Relaxed structures from a DFT study of interstitial N at the coincidence interface of Si-terminated NiSi2(111) with O-terminated α-quartz SiO2(0001)

They can include metastable forms and reference structures, such as a clean host or a free molecule. Learned potentials proposed many of the starting structures, and made any amorphous part.

A slab (NNi37O48Si94), relaxed in r2SCAN with the first 33 atoms held:
180
Lattice="9.52 3.2978 0 -7.616 6.5957 0 0 0 39.83" pbc="T T F"
Si -4.753 6.442 14.971
Si -0.022 7.899 14.964
Si -1.244 3.285 15.147
Si 3.394 4.51 15.31
O 3.27 1.289 15.575
O 0.032 6.485 15.743
O -1.68 4.636 15.944
O 0.027 9.118 16.041
O -0.311 2.35 16.1
O 2.839 5.8 16.13
O -5.038 5.407 16.185
O 3.867 3.497 16.533
Si -0.934 5.776 16.896
Si 3.783 1.877 17.036
Si 0.15 2.378 17.685
Si 2.154 5.787 17.652
Si 0.15 8.963 17.681
Si -5.512 5.615 17.757
Si 5.957 5.669 17.897
Ni -1.815 7.686 18.267
Ni 2.075 1.288 18.502
Ni 4.016 4.518 18.508
Ni 0.282 4.607 18.478
Ni 7.779 4.514 18.612
Ni 2.062 7.893 18.561
Ni -3.65 4.499 18.675
Si 0.188 0.184 19.118
Si 5.871 3.309 19.104
Si 3.953 6.721 19.136
Si 2.116 3.443 19.202
Si -1.652 3.479 19.181
Si -3.659 6.703 19.183
Si 0.157 6.785 19.164
O 6.503 5.007 6.501
O -1.657 6.465 6.521
O 3.001 8.06 6.523
O 1.875 3.207 6.594
O 7.269 3.97 7.476
O 2.551 2.159 7.62
O 3.389 6.954 7.632
O -1.051 5.497 7.66
Si 6.281 5.101 8.099
Si -2.123 6.656 8.059
Si 2.555 8.284 8.062
Si 1.558 3.321 8.176
O -3.596 6.277 8.532
O 1.029 8.22 8.509
O 0.139 2.889 8.773
O 4.912 4.624 8.769
O -2.547 2.989 8.956
O -6.21 6.035 9.015
O -1.57 7.861 8.976
O 2.232 4.482 9.078
Si -0.124 8.193 9.63
Si -1.13 3.172 9.73
Si -4.751 6.306 9.653
Si 3.673 4.712 9.794
O -0.964 4.662 10.33
O 2.784 1.16 10.357
O 7.365 3.018 10.396
O 3.717 6.165 10.494
O -4.417 5.138 10.733
O 0.252 7.019 10.682
O 3.823 3.554 10.917
O -1.154 2.111 10.951
Si -0.329 5.698 11.402
Si 3.157 2.21 11.524
Si 4.388 7.216 11.523
Si 7.904 3.997 11.572
O 0.897 5.054 12.246
O 1.782 2.583 12.303
O 9.204 3.346 12.256
O -1.569 6.123 12.336
O 3.187 7.816 12.398
O 4.254 1.544 12.49
O 5.467 6.493 12.485
O 6.718 4.21 12.665
Si 1.13 3.761 13.207
Si 2.361 8.914 13.216
Si -2.459 7.065 13.275
Si 5.926 5.339 13.522
O -0.34 3.454 13.808
O 1.261 8.059 14.027
O -3.474 6.052 14.055
O -6.125 6.487 14.112
O -1.446 7.94 14.193
O 4.628 4.769 14.309
O 2.152 3.992 14.434
O -2.619 2.598 14.68
Si -1.745 7.788 20.622
Si 0.228 4.542 20.74
Si 4.001 4.474 20.738
Si 2.104 1.245 20.753
Si 7.816 4.531 20.818
Si 2.095 7.833 20.787
Si -3.569 4.548 20.855
Ni 5.905 3.388 21.533
Ni 4.016 6.689 21.526
Ni 0.202 0.142 21.589
Ni -1.664 3.43 21.599
Ni 2.105 3.435 21.617
Ni -3.62 6.735 21.602
Ni 0.175 6.745 21.566
Si 0.215 2.327 22.331
Si 4.002 2.321 22.305
Si -5.523 5.607 22.298
Si -1.699 5.638 22.31
Si 2.087 5.641 22.292
Si 5.928 5.611 22.285
Si 0.196 8.931 22.296
Si 0.196 0.13 23.9
Si -1.681 3.432 23.895
Si 2.106 3.424 23.906
Si 5.893 3.424 23.853
Si -3.612 6.699 23.893
Si 0.199 6.744 23.872
Si 4.008 6.707 23.855
Ni 4.004 2.296 24.634
Ni -5.521 5.579 24.645
Ni -1.685 5.624 24.642
Ni 2.096 5.647 24.637
Ni 5.921 5.635 24.625
Ni 0.18 8.949 24.631
Ni 0.207 2.326 24.673
Si 4.009 4.525 25.336
Si 2.096 1.173 25.408
Si -3.596 4.529 25.43
Si 0.228 4.535 25.432
Si 7.797 4.551 25.436
Si -1.699 7.815 25.402
Si 2.077 7.831 25.437
Si 3.989 2.228 26.956
Si 0.197 2.315 26.998
Si -1.629 5.624 26.975
Si 5.815 5.7 27.044
Si 0.155 8.973 26.968
Si -5.523 5.46 27.072
Si 2.209 5.697 27.061
Ni 4.021 4.38 27.563
Ni 2.058 1.133 27.682
Ni 0.267 4.517 27.73
Ni -3.476 4.606 27.723
Ni 7.791 4.571 27.739
Ni -1.685 7.797 27.696
Ni 1.952 7.898 27.729
Si 2.147 3.357 28.439
Si 5.894 3.411 28.44
Si -1.664 3.448 28.522
Ni 3.987 6.688 28.478
Si -3.618 6.759 28.517
Si 0.166 0.132 28.561
Si 0.18 6.697 28.564
Si 3.961 4.724 29.836
Si -3.725 4.513 30.04
Si 2.052 1.19 30.062
Si 0.26 4.498 30.094
Si 7.805 4.497 30.087
Si 2.174 7.737 30.058
Si -1.685 7.837 30.072
Ni 2.182 3.407 30.662
Ni 5.865 3.457 30.667
Ni -1.638 3.408 30.814
Ni -3.62 6.845 30.792
Ni 0.155 0.114 30.861
Ni 0.187 6.675 30.853
Ni 3.984 6.757 31.015
Si -1.786 5.623 31.503
Si 5.933 5.622 31.48
Si -5.546 5.642 31.638
Si 0.147 8.897 31.599
Si 0.298 2.326 31.693
Si 2.039 5.556 31.741
Ni 4.037 4.411 32.125
Si 3.999 2.086 32.467
Si 6.057 3.194 33.065
Si 1.987 3.405 33.103
N -2.427 5.252 33.121
Si -2.122 3.505 33.153
Si -3.855 6.326 33.181
Si 5.551 5.387 33.867

A slab (Ni37O48Si94), relaxed in r2SCAN with the first 33 atoms held:
179
Lattice="9.52 3.2978 0 -7.616 6.5957 0 0 0 39.83" pbc="T T F"
Si -4.753 6.442 14.971
Si -0.022 7.899 14.964
Si -1.244 3.285 15.147
Si 3.394 4.51 15.31
O 3.27 1.289 15.575
O 0.032 6.485 15.743
O -1.68 4.636 15.944
O 0.027 9.118 16.041
O -0.311 2.35 16.1
O 2.839 5.8 16.13
O -5.038 5.407 16.185
O 3.867 3.497 16.533
Si -0.934 5.776 16.896
Si 3.783 1.877 17.036
Si 0.15 2.378 17.685
Si 2.154 5.787 17.652
Si 0.15 8.963 17.681
Si -5.512 5.615 17.757
Si 5.957 5.669 17.897
Ni -1.815 7.686 18.267
Ni 2.075 1.288 18.502
Ni 4.016 4.518 18.508
Ni 0.282 4.607 18.478
Ni 7.779 4.514 18.612
Ni 2.062 7.893 18.561
Ni -3.65 4.499 18.675
Si 0.188 0.184 19.118
Si 5.871 3.309 19.104
Si 3.953 6.721 19.136
Si 2.116 3.443 19.202
Si -1.652 3.479 19.181
Si -3.659 6.703 19.183
Si 0.157 6.785 19.164
O 6.504 5.006 6.501
O -1.654 6.471 6.521
O 3.001 8.056 6.523
O 1.878 3.209 6.594
O 7.273 3.972 7.475
O 2.554 2.16 7.619
O 3.388 6.951 7.633
O -1.048 5.5 7.659
Si 6.285 5.102 8.099
Si -2.119 6.659 8.059
Si 2.557 8.283 8.062
Si 1.562 3.323 8.176
O -3.593 6.281 8.531
O 1.031 8.222 8.511
O 0.143 2.893 8.774
O 4.917 4.624 8.771
O -2.544 2.993 8.953
O -6.207 6.035 9.013
O -1.568 7.863 8.978
O 2.236 4.483 9.078
Si -0.122 8.195 9.633
Si -1.128 3.176 9.729
Si -4.748 6.307 9.652
Si 3.677 4.713 9.795
O -0.963 4.666 10.329
O 2.783 1.16 10.358
O 7.368 3.02 10.398
O 3.721 6.164 10.497
O -4.413 5.138 10.73
O 0.255 7.021 10.684
O -1.154 2.115 10.95
O 3.825 3.552 10.917
Si -0.327 5.699 11.403
Si 3.159 2.209 11.524
Si 4.387 7.221 11.523
Si 7.901 4.003 11.573
O 0.899 5.052 12.246
O 1.783 2.582 12.305
O 9.198 3.357 12.267
O -1.566 6.122 12.339
O 3.181 7.827 12.385
O 4.255 1.542 12.488
O 5.461 6.505 12.495
O 6.71 4.219 12.659
Si 1.131 3.761 13.207
Si 2.358 8.918 13.216
Si -2.458 7.065 13.276
Si 5.923 5.345 13.523
O -0.34 3.454 13.808
O 1.262 8.058 14.028
O -3.474 6.052 14.056
O -6.125 6.486 14.113
O -1.446 7.941 14.194
O 4.628 4.77 14.31
O 2.151 3.992 14.434
O -2.619 2.598 14.681
Si -1.745 7.788 20.622
Si 0.23 4.541 20.741
Si 4.003 4.476 20.739
Si 2.107 1.247 20.753
Si 7.816 4.533 20.817
Si 2.098 7.835 20.787
Si -3.566 4.548 20.856
Ni 5.907 3.388 21.53
Ni 4.02 6.692 21.526
Ni 0.204 0.146 21.582
Ni -1.662 3.429 21.601
Ni 2.109 3.436 21.617
Ni -3.619 6.735 21.602
Ni 0.178 6.746 21.559
Si 0.219 2.328 22.331
Si 4.005 2.322 22.305
Si -5.523 5.61 22.296
Si -1.695 5.639 22.305
Si 2.09 5.643 22.288
Si 5.929 5.61 22.283
Si 0.2 8.931 22.29
Si 0.197 0.137 23.896
Si -1.68 3.432 23.898
Si 2.114 3.429 23.907
Si 5.897 3.423 23.85
Si -3.611 6.7 23.893
Si 0.205 6.744 23.866
Si 4.012 6.713 23.856
Ni 4.009 2.296 24.633
Ni -5.527 5.59 24.644
Ni -1.679 5.625 24.633
Ni 5.919 5.631 24.621
Ni 2.104 5.654 24.63
Ni 0.187 8.948 24.618
Ni 0.214 2.332 24.673
Si 4.006 4.523 25.343
Si 2.102 1.18 25.419
Si -3.598 4.531 25.405
Si 0.237 4.543 25.43
Si 7.801 4.549 25.423
Si -1.69 7.82 25.398
Si 2.079 7.833 25.443
Si 3.994 2.234 26.957
Si 0.205 2.327 27
Si -1.626 5.631 26.964
Si 5.81 5.7 27.049
Si 0.166 8.973 26.956
Si -5.532 5.474 27.076
Si 2.215 5.703 27.059
Ni 4.008 4.376 27.574
Ni 2.067 1.147 27.7
Ni 0.279 4.535 27.723
Ni -3.49 4.615 27.677
Ni 7.796 4.57 27.716
Ni -1.673 7.804 27.685
Ni 1.955 7.895 27.741
Si 5.901 3.412 28.437
Si 2.138 3.368 28.48
Si -1.672 3.465 28.471
Ni 4.008 6.693 28.491
Si -3.596 6.751 28.506
Si 0.171 0.135 28.563
Si 0.183 6.707 28.599
Si 3.976 4.737 29.832
Si -3.737 4.508 30.009
Si 2.086 1.187 30.073
Si 0.261 4.522 30.091
Si 7.826 4.53 30.059
Si -1.664 7.835 30.064
Si 2.181 7.762 30.084
Ni 2.172 3.398 30.722
Ni -1.687 3.466 30.715
Ni 5.894 3.485 30.658
Ni -3.578 6.785 30.751
Ni 0.174 0.14 30.859
Ni 0.19 6.686 30.908
Ni 3.991 6.774 31.035
Si 5.986 5.67 31.521
Si 0.164 8.92 31.587
Si -5.484 5.683 31.682
Si 0.232 2.327 31.753
Si -1.759 5.611 31.783
Si 2.049 5.589 31.76
Ni 4.084 4.46 32.11
Si 3.963 2.177 32.273
Si 6.064 3.237 33.028
Si -1.715 3.34 33.049
Si 2.004 3.493 33.14
Si -3.687 6.512 33.142
Si 5.757 5.441 33.915

A slab (Ni37O48Si94), relaxed in r2SCAN with the first 33 atoms held:
179
Lattice="9.52 3.2978 0 -7.616 6.5957 0 0 0 39.83" pbc="T T F"
Si -4.753 6.442 14.971
Si -0.022 7.899 14.964
Si -1.244 3.285 15.147
Si 3.394 4.51 15.31
O 3.27 1.289 15.575
O 0.032 6.485 15.743
O -1.68 4.636 15.944
O 0.027 9.118 16.041
O -0.311 2.35 16.1
O 2.839 5.8 16.13
O -5.038 5.407 16.185
O 3.867 3.497 16.533
Si -0.934 5.776 16.896
Si 3.783 1.877 17.036
Si 0.15 2.378 17.685
Si 2.154 5.787 17.652
Si 0.15 8.963 17.681
Si -5.512 5.615 17.757
Si 5.957 5.669 17.897
Ni -1.815 7.686 18.267
Ni 2.075 1.288 18.502
Ni 4.016 4.518 18.508
Ni 0.282 4.607 18.478
Ni 7.779 4.514 18.612
Ni 2.062 7.893 18.561
Ni -3.65 4.499 18.675
Si 0.188 0.184 19.118
Si 5.871 3.309 19.104
Si 3.953 6.721 19.136
Si 2.116 3.443 19.202
Si -1.652 3.479 19.181
Si -3.659 6.703 19.183
Si 0.157 6.785 19.164
O 6.503 5.006 6.499
O -1.655 6.467 6.518
O 3.002 8.061 6.521
O 1.875 3.21 6.592
O 7.271 3.972 7.475
O 2.551 2.161 7.618
O 3.39 6.954 7.629
O -1.048 5.498 7.657
Si 6.282 5.103 8.097
Si -2.119 6.657 8.057
Si 2.558 8.285 8.06
Si 1.559 3.324 8.174
O -3.592 6.278 8.53
O 1.032 8.223 8.508
O 0.14 2.893 8.772
O 4.915 4.624 8.768
O -2.546 2.993 8.952
O -6.206 6.036 9.012
O -1.567 7.862 8.974
O 2.233 4.484 9.076
Si -0.121 8.194 9.63
Si -1.13 3.176 9.728
Si -4.747 6.308 9.652
Si 3.675 4.714 9.793
O -0.966 4.666 10.328
O 2.788 1.162 10.356
O 7.366 3.019 10.395
O 3.72 6.168 10.492
O -4.414 5.14 10.732
O 0.255 7.02 10.68
O -1.155 2.114 10.948
O 3.823 3.556 10.917
Si -0.329 5.699 11.401
Si 3.158 2.212 11.523
Si 4.388 7.22 11.521
Si 7.902 4 11.571
O 0.897 5.053 12.245
O 1.782 2.583 12.302
O 9.2 3.351 12.26
O -1.567 6.125 12.335
O 3.183 7.821 12.39
O 4.254 1.545 12.489
O 5.463 6.499 12.488
O 6.714 4.215 12.661
Si 1.13 3.761 13.206
Si 2.359 8.916 13.215
Si -2.459 7.066 13.275
Si 5.924 5.342 13.521
O -0.339 3.455 13.808
O 1.261 8.059 14.027
O -3.474 6.053 14.055
O -6.125 6.486 14.111
O -1.446 7.941 14.194
O 4.628 4.77 14.31
O 2.153 3.993 14.432
O -2.618 2.598 14.679
Si -1.748 7.786 20.621
Si 0.228 4.537 20.74
Si 4.001 4.472 20.738
Si 2.102 1.242 20.753
Si 7.813 4.53 20.818
Si 2.094 7.832 20.787
Si -3.569 4.544 20.856
Ni 5.903 3.385 21.529
Ni 4.016 6.687 21.524
Ni 0.198 0.14 21.59
Ni -1.664 3.429 21.602
Ni 2.107 3.431 21.617
Ni -3.623 6.732 21.599
Ni 0.173 6.741 21.558
Si 0.216 2.324 22.332
Si 4.003 2.317 22.305
Si -5.524 5.605 22.296
Si -1.7 5.638 22.311
Si 2.086 5.638 22.285
Si 5.927 5.607 22.281
Si 0.192 8.925 22.293
Si 5.892 3.42 23.848
Si 0.189 0.129 23.903
Si -1.68 3.433 23.9
Si 2.109 3.422 23.906
Si -3.616 6.696 23.89
Si 0.197 6.738 23.866
Si 4.009 6.708 23.853
Ni 4.005 2.289 24.633
Ni -5.527 5.582 24.644
Ni -1.689 5.63 24.644
Ni 2.098 5.648 24.627
Ni 5.92 5.632 24.616
Ni 0.171 8.937 24.625
Ni 0.21 2.327 24.677
Si 4.006 4.52 25.326
Si 2.098 1.171 25.418
Si -3.601 4.527 25.415
Si 0.229 4.542 25.429
Si 7.796 4.541 25.421
Si -1.704 7.816 25.425
Si 2.071 7.829 25.431
Si 3.987 2.231 26.955
Si 0.199 2.315 27
Si -1.635 5.634 26.976
Si 5.819 5.695 27.037
Si 0.147 8.957 26.964
Si -5.529 5.462 27.075
Si 2.209 5.698 27.053
Ni 4.017 4.382 27.55
Ni 2.067 1.138 27.702
Ni 0.264 4.53 27.724
Ni -3.483 4.603 27.695
Ni 7.792 4.552 27.713
Ni -1.703 7.807 27.741
Ni 1.95 7.893 27.719
Si 2.143 3.372 28.429
Si -1.666 3.436 28.485
Si 5.892 3.428 28.458
Si -3.616 6.737 28.546
Ni 3.989 6.698 28.51
Si 0.165 0.125 28.557
Si 0.179 6.71 28.582
Si 3.984 4.71 29.806
Si -3.715 4.48 30.002
Si 2.212 7.737 30.047
Si 2.095 1.215 30.063
Si 0.246 4.522 30.087
Si 7.828 4.472 30.06
Si -1.718 7.82 30.122
Ni 2.206 3.429 30.648
Ni -1.635 3.376 30.75
Ni 5.872 3.473 30.69
Ni -3.64 6.701 30.846
Ni 0.186 0.108 30.856
Ni 0.204 6.702 30.881
Ni 4 6.723 31.043
Si 5.991 5.666 31.486
Si 0.291 2.334 31.644
Si -1.749 5.575 31.574
Si -5.552 5.671 31.65
Si 0.14 8.924 31.613
Si 2.004 5.518 31.743
Si 3.859 2.13 32.075
Ni 4.089 4.465 32.101
Si 5.871 2.942 33.069
Si 1.983 3.39 33.088
Si -2.151 3.656 33.137
Si 4.849 7.237 33.146
Si 5.797 5.165 33.922

A slab (Ni37O48Si94), relaxed in r2SCAN with the first 33 atoms held:
179
Lattice="9.52 3.2978 0 -7.616 6.5957 0 0 0 39.83" pbc="T T F"
Si -4.753 6.442 14.971
Si -0.022 7.899 14.964
Si -1.244 3.285 15.147
Si 3.394 4.51 15.31
O 3.27 1.289 15.575
O 0.032 6.485 15.743
O -1.68 4.636 15.944
O 0.027 9.118 16.041
O -0.311 2.35 16.1
O 2.839 5.8 16.13
O -5.038 5.407 16.185
O 3.867 3.497 16.533
Si -0.934 5.776 16.896
Si 3.783 1.877 17.036
Si 0.15 2.378 17.685
Si 2.154 5.787 17.652
Si 0.15 8.963 17.681
Si -5.512 5.615 17.757
Si 5.957 5.669 17.897
Ni -1.815 7.686 18.267
Ni 2.075 1.288 18.502
Ni 4.016 4.518 18.508
Ni 0.282 4.607 18.478
Ni 7.779 4.514 18.612
Ni 2.062 7.893 18.561
Ni -3.65 4.499 18.675
Si 0.188 0.184 19.118
Si 5.871 3.309 19.104
Si 3.953 6.721 19.136
Si 2.116 3.443 19.202
Si -1.652 3.479 19.181
Si -3.659 6.703 19.183
Si 0.157 6.785 19.164
O 6.505 5.006 6.499
O -1.656 6.467 6.518
O 3 8.06 6.52
O 1.879 3.206 6.592
O 7.271 3.971 7.475
O 2.552 2.159 7.62
O 3.389 6.954 7.628
O -1.049 5.499 7.657
Si 6.282 5.102 8.096
Si -2.121 6.658 8.057
Si 2.556 8.285 8.059
Si 1.559 3.322 8.173
O -3.593 6.279 8.531
O 1.031 8.222 8.508
O 0.139 2.892 8.768
O 4.912 4.626 8.764
O -2.547 2.991 8.952
O -6.207 6.036 9.01
O -1.568 7.864 8.973
O 2.232 4.483 9.075
Si -0.122 8.194 9.629
Si -1.13 3.174 9.727
Si -4.749 6.306 9.651
Si 3.674 4.713 9.791
O -0.965 4.663 10.329
O 2.784 1.159 10.358
O 7.366 3.018 10.397
O 3.718 6.165 10.494
O -4.416 5.137 10.729
O 0.253 7.019 10.679
O -1.153 2.112 10.946
O 3.824 3.553 10.913
Si -0.329 5.698 11.4
Si 3.158 2.21 11.523
Si 4.387 7.218 11.522
Si 7.903 3.999 11.571
O 0.897 5.054 12.245
O 1.783 2.584 12.302
O 9.201 3.352 12.262
O -1.569 6.124 12.334
O 3.183 7.821 12.39
O 4.255 1.546 12.489
O 5.462 6.499 12.489
O 6.715 4.216 12.661
Si 1.13 3.762 13.206
Si 2.36 8.916 13.215
Si -2.459 7.066 13.275
Si 5.925 5.342 13.522
O -0.34 3.454 13.808
O 1.262 8.059 14.028
O -3.474 6.053 14.054
O -6.125 6.485 14.112
O -1.446 7.94 14.193
O 4.628 4.769 14.31
O 2.152 3.994 14.433
O -2.619 2.599 14.68
Si -1.746 7.787 20.62
Si 0.227 4.54 20.742
Si 4.002 4.474 20.738
Si 2.104 1.246 20.753
Si 7.816 4.533 20.819
Si 2.094 7.834 20.788
Si -3.572 4.548 20.857
Ni 5.907 3.385 21.524
Ni 4.012 6.689 21.528
Ni 0.203 0.143 21.587
Ni -1.668 3.43 21.601
Ni 2.108 3.435 21.615
Ni -3.621 6.737 21.598
Ni 0.174 6.744 21.561
Si 0.216 2.329 22.328
Si 4.005 2.323 22.301
Si -5.522 5.609 22.295
Si -1.701 5.64 22.309
Si 2.084 5.639 22.29
Si 5.925 5.606 22.276
Si 0.197 8.929 22.291
Si 5.898 3.421 23.845
Si 0.197 0.135 23.899
Si -1.688 3.436 23.898
Si 2.111 3.425 23.904
Si -3.613 6.702 23.889
Si 0.2 6.744 23.869
Si 4.002 6.709 23.858
Ni 4.013 2.298 24.629
Ni -5.519 5.586 24.643
Ni -1.687 5.633 24.639
Ni 2.091 5.644 24.639
Ni 5.91 5.628 24.609
Ni 0.184 8.948 24.626
Ni 0.207 2.336 24.665
Si 4.003 4.522 25.343
Si 2.101 1.184 25.399
Si -3.595 4.521 25.41
Si 0.221 4.542 25.444
Si 7.795 4.553 25.419
Si -1.694 7.822 25.415
Si 2.08 7.829 25.421
Si 3.997 2.238 26.951
Si 0.194 2.326 26.989
Si -1.641 5.639 26.971
Si 5.81 5.684 27.032
Si 0.165 8.966 26.963
Si -5.52 5.463 27.072
Si 2.193 5.683 27.062
Ni 4.003 4.38 27.58
Ni 2.075 1.153 27.674
Ni -3.478 4.579 27.684
Ni 7.791 4.575 27.708
Ni -1.682 7.82 27.726
Ni 1.969 7.878 27.701
Ni 0.235 4.532 27.75
Si 2.115 3.372 28.435
Si 0.166 0.125 28.506
Si 5.9 3.437 28.462
Si -3.605 6.726 28.481
Si -1.679 3.439 28.556
Si 0.195 6.714 28.579
Ni 3.997 6.7 28.569
Si 3.956 4.659 29.842
Si 2.101 1.187 30.021
Si -3.771 4.431 29.998
Si 2.221 7.728 30.037
Si 0.173 4.531 30.129
Si 7.836 4.473 30.051
Si -1.705 7.831 30.094
Ni 2.097 3.409 30.664
Ni 5.862 3.45 30.698
Ni -3.627 6.68 30.739
Ni -7.377 6.67 30.784
Ni -1.72 3.368 30.875
Ni 0.197 6.738 30.871
Ni 3.929 6.608 31.075
Si 3.924 2.196 31.55
Si -5.494 5.606 31.649
Si -1.735 5.659 31.562
Si 0.179 8.953 31.617
Si 0.325 2.221 31.737
Si 5.926 5.636 31.674
Si 1.954 5.516 31.802
Ni 4.08 4.323 32.177
Si 2.034 3.493 33.135
Si -1.575 2.193 33.173
Si 6.325 3.603 33.152
Si -2.651 4.207 33.16
Si 4.438 7.144 33.329

A slab (NNi37O48Si94), relaxed in r2SCAN with the first 33 atoms held:
180
Lattice="9.52 3.2978 0 -7.616 6.5957 0 0 0 39.83" pbc="T T F"
Si -4.753 6.442 14.971
Si -0.022 7.899 14.964
Si -1.244 3.285 15.147
Si 3.394 4.51 15.31
O 3.27 1.289 15.575
O 0.032 6.485 15.743
O -1.68 4.636 15.944
O 0.027 9.118 16.041
O -0.311 2.35 16.1
O 2.839 5.8 16.13
O -5.038 5.407 16.185
O 3.867 3.497 16.533
Si -0.934 5.776 16.896
Si 3.783 1.877 17.036
Si 0.15 2.378 17.685
Si 2.154 5.787 17.652
Si 0.15 8.963 17.681
Si -5.512 5.615 17.757
Si 5.957 5.669 17.897
Ni -1.815 7.686 18.267
Ni 2.075 1.288 18.502
Ni 4.016 4.518 18.508
Ni 0.282 4.607 18.478
Ni 7.779 4.514 18.612
Ni 2.062 7.893 18.561
Ni -3.65 4.499 18.675
Si 0.188 0.184 19.118
Si 5.871 3.309 19.104
Si 3.953 6.721 19.136
Si 2.116 3.443 19.202
Si -1.652 3.479 19.181
Si -3.659 6.703 19.183
Si 0.157 6.785 19.164
O 6.505 5.011 6.497
O -1.66 6.466 6.518
O 3.003 8.064 6.521
O 1.876 3.205 6.59
O 7.27 3.972 7.47
O 2.551 2.158 7.617
O 3.389 6.957 7.63
O -1.053 5.498 7.658
Si 6.282 5.103 8.095
Si -2.124 6.658 8.057
Si 2.555 8.288 8.06
Si 1.559 3.321 8.172
O -3.596 6.279 8.532
O 1.028 8.223 8.505
O 0.14 2.89 8.77
O 4.913 4.625 8.763
O -2.545 2.989 8.954
O -6.211 6.038 9.014
O -1.571 7.864 8.973
O 2.234 4.482 9.074
Si -0.124 8.194 9.627
Si -1.129 3.172 9.728
Si -4.751 6.307 9.653
Si 3.675 4.713 9.789
O -0.963 4.662 10.329
O 2.784 1.161 10.358
O 7.365 3.018 10.395
O 3.719 6.165 10.491
O -4.419 5.139 10.732
O 0.252 7.019 10.677
O -1.152 2.111 10.948
O 3.825 3.554 10.913
Si -0.331 5.699 11.399
Si 3.157 2.212 11.523
Si 4.387 7.217 11.521
Si 7.903 3.997 11.571
O 0.894 5.058 12.248
O 1.782 2.588 12.3
O 9.202 3.346 12.257
O -1.573 6.126 12.329
O 3.183 7.816 12.392
O 4.252 1.547 12.492
O 5.463 6.495 12.486
O 6.717 4.213 12.662
Si 1.13 3.764 13.206
Si 2.36 8.914 13.215
Si -2.46 7.067 13.274
Si 5.925 5.341 13.521
O -0.339 3.456 13.809
O 1.262 8.059 14.029
O -3.474 6.053 14.055
O -6.124 6.484 14.111
O -1.445 7.939 14.191
O 4.629 4.77 14.31
O 2.152 3.994 14.432
O -2.618 2.598 14.678
Si -1.746 7.787 20.621
Si 0.226 4.538 20.741
Si 4.002 4.475 20.738
Si 2.107 1.245 20.753
Si 7.816 4.529 20.819
Si 2.095 7.834 20.788
Si -3.569 4.546 20.857
Ni 5.905 3.385 21.526
Ni 4.014 6.691 21.53
Ni 0.205 0.141 21.587
Ni -1.668 3.426 21.601
Ni 2.108 3.435 21.611
Ni -3.618 6.733 21.601
Ni 0.174 6.743 21.558
Si 0.217 2.327 22.328
Si 4.003 2.321 22.303
Si -5.519 5.609 22.303
Si -1.697 5.636 22.309
Si 2.086 5.639 22.288
Si 5.924 5.606 22.284
Si 0.197 8.929 22.288
Si 5.895 3.421 23.847
Si 0.201 0.137 23.899
Si -1.691 3.43 23.897
Si 2.114 3.425 23.901
Si -3.607 6.699 23.893
Si 0.202 6.744 23.864
Si 4 6.715 23.861
Ni 4.01 2.295 24.631
Ni -1.677 5.626 24.639
Ni 2.092 5.645 24.633
Ni 5.901 5.625 24.621
Ni 0.187 8.95 24.618
Ni 0.21 2.337 24.664
Ni -5.515 5.593 24.659
Si 2.097 1.19 25.417
Si -3.589 4.523 25.415
Si 3.992 4.518 25.359
Si 7.796 4.556 25.408
Si -1.693 7.82 25.401
Si 2.082 7.829 25.418
Si 0.23 4.539 25.451
Si 0.17 8.975 26.95
Si 3.988 2.237 26.952
Si 0.2 2.332 26.986
Si -1.631 5.637 26.967
Si 5.785 5.694 27.039
Si -5.518 5.468 27.084
Si 2.188 5.685 27.055
Ni 3.968 4.367 27.603
Ni 2.066 1.169 27.705
Ni -3.466 4.592 27.695
Ni 7.786 4.59 27.69
Ni -1.678 7.821 27.705
Ni 1.964 7.879 27.7
Ni 0.249 4.525 27.765
Si 5.902 3.443 28.414
Si 0.154 0.134 28.496
Si 2.1 3.374 28.535
Si -3.61 6.74 28.474
Ni 4.001 6.708 28.537
Si -1.671 3.441 28.56
Si 0.198 6.707 28.563
Si 3.968 4.652 29.854
Si -3.733 4.459 29.998
Si 7.837 4.495 30.014
Si 2.254 7.74 30.026
Si -1.687 7.844 30.048
Si 2.083 1.208 30.056
Si 0.182 4.542 30.136
Ni 5.89 3.464 30.635
Ni -3.611 6.705 30.729
Ni 2.143 3.448 30.812
Ni -7.398 6.662 30.781
Ni -1.71 3.365 30.885
Ni 0.184 6.765 30.851
Ni 4.018 6.624 31.042
Si 4.051 2.233 31.429
Si -5.482 5.641 31.639
Si -1.734 5.654 31.558
Si 2.031 5.702 31.647
Si 0.153 8.965 31.606
Si 5.959 5.602 31.651
Si -0.019 1.945 31.972
Ni 4.116 4.324 32.218
N 1.26 2.862 32.549
Si 6.197 3.522 33.142
Si -2.7 4.205 33.146
Si 4.402 7.26 33.317
Si -1.829 2.098 33.426
Si 2.195 3.959 33.394
